MgCdO$_{2}$ [R$\bar{3}$m], temperature: 300
functional: Boltzmann equation in the hybrid HSE06
HSE06-BTE ⟨κ$_{l}$⟩ at 300 K: 7.94 W m⁻¹ K⁻¹
κ$_{L}$ along the lowest-κ direction at 300 K (HSE06, BTE): 7.42 W m⁻¹ K⁻¹
ratio of maximum to minimum directional lattice thermal conductivity at 300 K from the Boltzmann transport equation with HSE06: 1.11
HSE06-BTE average phonon linewidth normalized by frequency at 300 K: 2.86 %
κ$_{C}$/(κ$_{P}$ + κ$_{C}$) at 300 K (phonon BTE, HSE06): 4.36 %

ZnZrNb$_{2}$O$_{8}$ [C2/c], temperature: 300, grain: 20
functional: Boltzmann equation in the hybrid HSE06
HSE06-BTE ⟨κ$_{l}$⟩ at 300 K: 3.10 W m⁻¹ K⁻¹
κ$_{L}$ along the lowest-κ direction at 300 K (HSE06, BTE): 1.86 W m⁻¹ K⁻¹
ratio of maximum to minimum directional lattice thermal conductivity at 300 K from the Boltzmann transport equation with HSE06: 2.32
HSE06-BTE average phonon linewidth normalized by frequency at 300 K: 2.85 %
κ$_{C}$/(κ$_{P}$ + κ$_{C}$) at 300 K (phonon BTE, HSE06): 21.84 %
κ$_{l}$,avg (HSE06, T = 300 K, grain size 20 nm): 2.13 W m⁻¹ K⁻¹

AgCuHgSiS$_{4}$ [I$\bar{4}$], temperature: 300
functional: Boltzmann equation in the hybrid HSE06
HSE06-BTE ⟨κ$_{l}$⟩ at 300 K: 1.12 W m⁻¹ K⁻¹
κ$_{L}$ along the lowest-κ direction at 300 K (HSE06, BTE): 0.82 W m⁻¹ K⁻¹
ratio of maximum to minimum directional lattice thermal conductivity at 300 K from the Boltzmann transport equation with HSE06: 1.54
HSE06-BTE average phonon linewidth normalized by frequency at 300 K: 5.16 %
κ$_{C}$/(κ$_{P}$ + κ$_{C}$) at 300 K (phonon BTE, HSE06): 11.88 %

LaI2Br [Cmcm], temperature: 300
functional: Boltzmann equation in the hybrid HSE06+D3
HSE06-BTE ⟨κ$_{l}$⟩ at 300 K: 2.09 W m⁻¹ K⁻¹
κ$_{L}$ along the lowest-κ direction at 300 K (HSE06, BTE): 0.87 W m⁻¹ K⁻¹
ratio of maximum to minimum directional lattice thermal conductivity at 300 K from the Boltzmann transport equation with HSE06: 3.18
HSE06-BTE average phonon linewidth normalized by frequency at 300 K: 1.88 %
κ$_{C}$/(κ$_{P}$ + κ$_{C}$) at 300 K (phonon BTE, HSE06): 4.56 %

ilmenite-type MnTiO$_{3}$, temperature: 300
functional: Boltzmann equation in the hybrid HSE06
remark: without scattering by spins
HSE06-BTE ⟨κ$_{l}$⟩ at 300 K: 7.06 W m⁻¹ K⁻¹
κ$_{L}$ along the lowest-κ direction at 300 K (HSE06, BTE): 6.32 W m⁻¹ K⁻¹
ratio of maximum to minimum directional lattice thermal conductivity at 300 K from the Boltzmann transport equation with HSE06: 1.18

Cd$_{2}$BeTe$_{3}$ [Cmc2$_{1}$], temperature: 300
functional: Boltzmann equation in the hybrid HSE06
HSE06-BTE ⟨κ$_{l}$⟩ at 300 K: 5.03 W m⁻¹ K⁻¹
κ$_{L}$ along the lowest-κ direction at 300 K (HSE06, BTE): 4.76 W m⁻¹ K⁻¹
ratio of maximum to minimum directional lattice thermal conductivity at 300 K from the Boltzmann transport equation with HSE06: 1.12
HSE06-BTE average phonon linewidth normalized by frequency at 300 K: 0.91 %
κ$_{C}$/(κ$_{P}$ + κ$_{C}$) at 300 K (phonon BTE, HSE06): 1.35 %

Ge$_{2}$Te$_{3}$ [C2/m], temperature: 300
functional: Boltzmann equation in the hybrid HSE06+D3
remark: relaxed again to an a axis 11% shorter than its try's
HSE06-BTE ⟨κ$_{l}$⟩ at 300 K: 0.71 W m⁻¹ K⁻¹
HSE06 lattice thermal conductivity along the least conductive direction at 300 K: 0.44 W m⁻¹ K⁻¹
κ$_{L}$,max/κ$_{L}$,min (HSE06, 300 K): 2.1
mean relative phonon linewidth at 300 K (HSE06): 2.4 %
κ$_{C}$/(κ$_{P}$ + κ$_{C}$) at 300 K (phonon BTE, HSE06): 12.29 %

chalcopyrite AgGaS$_{2}$ [I$\bar{4}$2d], temperature: 300
functional: Boltzmann equation in the hybrid HSE06
HSE06-BTE ⟨κ$_{l}$⟩ at 300 K: 1.50 W m⁻¹ K⁻¹
κ$_{L}$ along the lowest-κ direction at 300 K (HSE06, BTE): 1.41 W m⁻¹ K⁻¹
ratio of maximum to minimum directional lattice thermal conductivity at 300 K from the Boltzmann transport equation with HSE06: 1.10
HSE06-BTE average phonon linewidth normalized by frequency at 300 K: 3.48 %
κ$_{C}$/(κ$_{P}$ + κ$_{C}$) at 300 K (phonon BTE, HSE06): 7.53 %
experiment: thermal conductivity 0.015 W/(cm K) (chalcopyrite)

AlAsO$_{3}$ [R$\bar{3}$], temperature: 300
functional: Boltzmann equation in the hybrid HSE06+D3
HSE06-BTE ⟨κ$_{l}$⟩ at 300 K: 37.41 W m⁻¹ K⁻¹
HSE06-BTE average phonon linewidth normalized by frequency at 300 K: 0.84 %
κ$_{C}$/(κ$_{P}$ + κ$_{C}$) at 300 K (phonon BTE, HSE06): 0.85 %

GeV$_{2}$O$_{6}$ [P$\bar{1}$], temperature: 300
functional: Boltzmann equation in the hybrid HSE06
remark: without scattering by spins
HSE06-BTE ⟨κ$_{l}$⟩ at 300 K: 12.77 W m⁻¹ K⁻¹
κ$_{L}$ along the lowest-κ direction at 300 K (HSE06, BTE): 7.91 W m⁻¹ K⁻¹
ratio of maximum to minimum directional lattice thermal conductivity at 300 K from the Boltzmann transport equation with HSE06: 2.43

Ba$_{2}$SrThTe$_{7}$ [Imm2], temperature: 300
functional: Boltzmann equation in the hybrid HSE06
HSE06-BTE ⟨κ$_{l}$⟩ at 300 K: 0.46 W m⁻¹ K⁻¹
κ$_{L}$ along the lowest-κ direction at 300 K (HSE06, BTE): 0.40 W m⁻¹ K⁻¹
ratio of maximum to minimum directional lattice thermal conductivity at 300 K from the Boltzmann transport equation with HSE06: 1.31
HSE06-BTE average phonon linewidth normalized by frequency at 300 K: 6.49 %
κ$_{C}$/(κ$_{P}$ + κ$_{C}$) at 300 K (phonon BTE, HSE06): 30.25 %

Si2Se [Cmcm], temperature: 300
functional: Boltzmann equation in the hybrid HSE06+D3
HSE06-BTE ⟨κ$_{l}$⟩ at 300 K: 18.86 W m⁻¹ K⁻¹
κ$_{L}$ along the lowest-κ direction at 300 K (HSE06, BTE): 2.32 W m⁻¹ K⁻¹
ratio of maximum to minimum directional lattice thermal conductivity at 300 K from the Boltzmann transport equation with HSE06: 11.76
HSE06-BTE average phonon linewidth normalized by frequency at 300 K: 0.69 %
κ$_{C}$/(κ$_{P}$ + κ$_{C}$) at 300 K (phonon BTE, HSE06): 0.35 %